* iron tetraboride (FeB4) [Pnnm, #58]: DFT (LDA) electronic density of states near the Fermi level (within about 0.4 eV) 0.370 states/eV per atom
* Ga2AlAs3 [I-4m2, #119], (100) surface plane, 4.1 Å thick layer: HSEsol electron affinity χ 3.56 eV
* BaPbS2 [P21/c, #14]: DFT-r2SCAN mean atomic volume 31.2 Å³ per atom
* Co2NiSi6 [C2/m, #12], point defect Sn(Si) (next to 4 Co), substitution level 1/24: DFT-PBEsol lattice parameter a 5.369 angstrom, b-axis lattice constant 5.366 angstrom, length of lattice vector c 8.472 angstrom, average distance from the impurity site to the 4 nearest atoms 2.442 angstrom, ΔV/V (per-atom volumes) 2.216 %